compound	symmetry	theory	result
TiFe5Al2	P4/mmm	r²SCAN	ρ<sub>calc</sub> 6.31 g/cm^3; energy relative to competing phases 66 meV/atom; atomisation energy per atom 4.58 eV atom⁻¹; total DOS at the Fermi energy 0.90 per eV per atom
TlSnNb2S4	P-3m1	r2SCAN+rVV10	ρ<sub>calc</sub> 6.16 g/cm^3; energy relative to competing phases 70 meV/atom; atomisation energy per atom 4.94 eV atom⁻¹; total DOS at the Fermi energy 0.47 per eV per atom
TiMoAl<sub>2</sub>Si<sub>2</sub>	#38	r²SCAN	ρ<sub>calc</sub> 4.83 g/cm^3; energy relative to competing phases 118 meV/atom; atomisation energy per atom 4.87 eV atom⁻¹; total DOS at the Fermi energy 0.25 per eV per atom
ThSn<sub>2</sub>O<sub>4</sub>	#139	r2SCAN+rVV10	ρ<sub>calc</sub> 7.79 g/cm^3; energy relative to competing phases 47 meV/atom; atomisation energy per atom 6.14 eV atom⁻¹
LaAg2Cd8Tl	R-3m	r²SCAN	ρ<sub>calc</sub> 8.90 g/cm^3; energy relative to competing phases 55 meV/atom; atomisation energy per atom 1.84 eV atom⁻¹; total DOS at the Fermi energy 0.34 per eV per atom
PbSn<sub>2</sub>O<sub>4</sub>	#135	r²SCAN	ρ<sub>calc</sub> 6.73 g/cm^3; energy relative to competing phases 419 meV/atom; atomisation energy per atom 4.14 eV atom⁻¹
Sr<sub>4</sub>Ta<sub>6</sub>O<sub>19</sub>	#197	r²SCAN	ρ<sub>calc</sub> 6.85 g/cm^3; atomisation energy per atom 6.98 eV atom⁻¹
MgInTe2	R-3m	r2SCAN+rVV10	ρ<sub>calc</sub> 4.58 g/cm^3; atomisation energy per atom 2.95 eV atom⁻¹; total DOS at the Fermi energy 0.012 per eV per atom